Computed values

* MnFe3Ni8 (F222): BEEF-vdW DOS near EF (about ±0.4 eV) 0.973 states/eV per atom, DOS spin polarization near EF -42.81 %, maximum local spin moment 3.013 Bohr magnetons
* hexagonal Co4NiCu (#174): AM05 DOS near EF (about ±0.4 eV) 1.053 states/eV per atom, DOS spin polarization near EF -67.30 %, maximum local spin moment 1.631 Bohr magnetons
* tetragonal CrPt4PdP (#123), neutral Pd_P defect, 28-atom host supercell: DFT (r2SCAN) DOS near EF (about ±0.4 eV) 0.731 states/eV per atom, DOS spin polarization near EF 47.18 %, net spin magnetisation per cell 11.84 Bohr magnetons, maximum local spin moment 3.172 Bohr magnetons
* tetragonal Ca2AgGa6Sn (#115): TASK DOS near EF (about ±0.4 eV) 0.188 states/eV per atom
* Hf4ZnN2 (P21/m): HISS DOS near EF (about ±0.4 eV) 0.233 states/eV per atom
* RuPtZnAl (F-43m): r²SCAN+SOC DOS near EF (about ±0.4 eV) 0.307 states/eV per atom
* hexagonal Zr5Ge3O (#193): HSEsol DOS near EF (about ±0.4 eV) 0.346 states/eV per atom
* triclinic Mg2In4Ga (#1), Si_In defect (site 8 of 8), substituted fraction x = 1/16: hybrid DFT (HSE06) DOS near EF (about ±0.4 eV) 0.366 states/eV per atom
* IrB (P63/mmc), Al substituting for B, 1 in 16: DFT (r2SCAN) DOS near EF (about ±0.4 eV) 0.151 states/eV per atom
* hexagonal IrAl3 (#194): MGGAC DOS near EF (about ±0.4 eV) 0.176 states/eV per atom
* Cu2SnTe3 (Cm), Cd substituting for Cu, 1 in 10: DFT-LDA DOS near EF (about ±0.4 eV) 0.328 states/eV per atom
* monoclinic Zr2TiV3N8 (#8): r²SCAN+D3(BJ) DOS near EF (about ±0.4 eV) 0.405 states/eV per atom
* tetragonal RuCo8 (#139): DFT (PBEsol) DOS near EF (about ±0.4 eV) 1.455 states/eV per atom, DOS spin polarization near EF -25.00 %, maximum local spin moment 1.540 Bohr magnetons
* tetragonal TiTa2W5 (#139), neutral v_W defect (next to 8 W), 32-atom host supercell: DFT (r2SCAN) DOS near EF (about ±0.4 eV) 0.851 states/eV per atom
* rhombohedral Ni2Cu2Al3 (#160), Pd_Ni defect (site 2 of 2), 25% Pd doping: OFR2 DOS near EF (about ±0.4 eV) 0.497 states/eV per atom
* hexagonal Mg3Y3ZnSi2 (#189): TM DOS near EF (about ±0.4 eV) 0.446 states/eV per atom
* TaNbSn4 (I4/mcm): hybrid DFT (HSE06) DOS near EF (about ±0.4 eV) 0.434 states/eV per atom
* tetragonal MnGaGe (#129): DFT (PBEsol) DOS near EF (about ±0.4 eV) 0.592 states/eV per atom, DOS spin polarization near EF -40.09 %, maximum local spin moment 1.772 Bohr magnetons; vs lab value: ordered moment 1.66 μB (Cu2Sb type, for Mn, M(I) site)
* beta-LiPb (Pm-3m): vdW-DF DOS near EF (about ±0.4 eV) 0.376 states/eV per atom
* cubic NbPtCu4 (#216): BLYP DOS near EF (about ±0.4 eV) 0.508 states/eV per atom
* rhombohedral Ti5C4O (#166), P_C defect (site 1 of 2), substituted fraction x = 1/16: HISS DOS near EF (about ±0.4 eV) 0.245 states/eV per atom
* tetragonal SrMg5Y4 (#123), neutral v_Mg defect (site 3 of 3), 40-atom host supercell: DFT-LDA DOS near EF (about ±0.4 eV) 1.098 states/eV per atom
* orthorhombic Cr3Fe2Al6 (#71): DFT (PBEsol) DOS near EF (about ±0.4 eV) 0.535 states/eV per atom, DOS spin polarization near EF -22.28 %, maximum local spin moment 2.805 Bohr magnetons
* Rh5Ni2 (I4/mmm), neutral Ni vacancy, 35-atom cell: r²SCAN+rVV10 DOS near EF (about ±0.4 eV) 1.309 states/eV per atom, DOS spin polarization near EF -14.16 %, net spin magnetisation per cell 13.79 Bohr magnetons, maximum local spin moment 0.957 Bohr magnetons